Simulation summary

We ran r²SCAN on a Ti vacancy in a stack of amorphous Ta2O5 between TiN(001) electrodes with 5.2 more O per nm² (in the electrode's outer plane at interface 1, at a site bonded to 5 N + 1 O, 8.6×10¹³ per cm²) (remark: one site in one model; only its sign was checked against measurements) and found that its Δφbn (positive if EWF rises) is 0.01 eV.

When interstitial C in a TiN(001)/m-HfO2(010)/TiN(001) stack with an excess of 7.5 O per nm² (at interface 1, 0.7 Å away from the last atomic plane of the electrode, 9.4×10¹³ cm⁻²) is calculated with r²SCAN (remark: one site in one model; another form of the defect shifts it differently; only its sign was checked against measurements), the Δφbn (positive if EWF rises) is 0.02 eV.